formula; space group; system; functional; largest lasting moment of a d shell in the paramagnet [μB]; largest instantaneous moment of a d shell [μB]
ZrFe4P2; #136; neutral iron antisite on the zirconium site (Fe_Zr), 28-atom cell; PBEsol+DMFT; 2.622; 2.790